rev-vdW-DF2//r2SCAN+rVV10 predicts that the reaction MoO2Cl2 → MoO2Cl* + Cl* on 0.50 ML O/W(110) in the (2×1) phase (3-fold hollow sites) (cell footprint 1.13 nm²) (remark: not checked against measurements; a structure isn't fully relaxed; other bonds change too) has a ΔEr for forming the adsorbed products from the non-interacting reactants, with the surface annealed of -2.43 eV. transition-state theory on r2SCAN+rVV10 gives the reaction HfCl4 → HfCl3* + Cl* at a full inhibitor layer of aniline (bound by aniline → C6H6N* + ½ H2; 3.7 per nm²) on pristine Cu(110) (cell footprint 1.08 nm², gas pressure set to 10 Pa) (remark: not checked against measurements; from a constrained structure, not a true saddle; the inhibitors move aside, over an unknown barrier; the product can fall back, so it assumes a further step that takes 1 s; with estimated vibrations) a log10 of the net turnover frequency in s⁻¹ at 150 °C, neglecting competing reactions of -6.2, a log10 of the net turnover frequency in s⁻¹ at 250 °C, neglecting competing reactions of -7.4 and a log10 of the net turnover frequency in s⁻¹ at 350 °C, neglecting competing reactions of -8.2. HSE06-D3(BJ)//r2SCAN+rVV10 gives H2 adsorbed on amorphous HfO₂ with an OH density of 6.7 nm⁻² and an adsorbed O-Ru(cymene)(chd·H)* left by O-H* + Ru(cymene)(chd) (cell footprint 1.19 nm²) (remark: not checked against measurements; one patch of a glass that a learned potential made) a molecular adsorption energy, E(surface + molecule) − E(surface) − E(molecule) of -0.15 eV. transition-state theory on r2SCAN+rVV10 predicts that the reaction [C5H8N]* + Ru(tmm)(CO)3 → [C5H8N]Ru(tmm)(CO)2* + CO (Ru(tmm)(CO)3 = tricarbonyl(trimethylenemethane)ruthenium) at a full inhibitor layer of pentanenitrile (bound by BuCN → C5H8N* + ½ H2; 2.8 per nm²), less one molecule per cell, on pristine TiN(100) (cell footprint 1.78 nm², gas pressure set to 10 Pa) (remark: not checked against measurements; a higher saddle may lie on the way; an unconfirmed saddle; with estimated vibrations) has a log10 of the net turnover frequency in s⁻¹ at 150 °C, neglecting competing reactions of -16.2, a log10 of the net turnover frequency in s⁻¹ at 250 °C, neglecting competing reactions of -12.6 and a log10 of the net turnover frequency in s⁻¹ at 350 °C, neglecting competing reactions of -11.0. r2SCAN+rVV10 predicts that dicobalt hexacarbonyl tert-butylacetylene adsorbed on a full inhibitor layer of (dimethylamino)trimethylsilane (bound by SiMe3(NMe2) + H* → SiC3H9* + C2H7N; 2.8 per nm²), less one molecule per cell, on amorphous SiO₂ film surface with an areal OH density of 4.1/nm² (cell footprint 1.45 nm²) (remark: not checked against measurements; one patch of a glass that a learned potential made; the slab has a lower form) has a molecular adsorption energy, E(surface + molecule) − E(surface) − E(molecule) of -0.85 eV. r2SCAN+rVV10 predicts that the reaction [C11H26NSi]* + HfCp(NMe2)3 → NMe2* + [C11H26NSi]Hf(C5H5)(NMe2)2* (HfCp(NMe2)3 = (cyclopentadienyl)tris(dimethylamido)hafnium) at a full inhibitor layer of (dimethylamino)dimethyl(octyl)silane (bound by SiMe2(nOct)(NMe2) → SiC12H28N* + ½ H2; 1.9 per nm²), less one molecule per cell, on bare Ru(0001) (1.57 nm² cell) (remark: not checked against measurements; from a constrained structure, not a true saddle; the reference layer relaxed to a lower form) has a transition-state level, with the zero of energy at the separated reactants of 2.00 eV and a barrier height measured from the adsorbed state of 3.33 eV. transition-state theory on rev-vdW-DF2//r2SCAN+rVV10 gives tricarbonyl(2,3-dimethylbutadiene)ruthenium adsorbed on NH₂/H-terminated Si(100)-(2×1) (one of each per dimer, all NH₂ on the same side of the dimer row) (cell footprint 1.18 nm², gas pressure set to 10 Pa) (remark: not checked against measurements) a log10 θeq of the intact molecule at 250 °C, neglecting reactions of -9.4.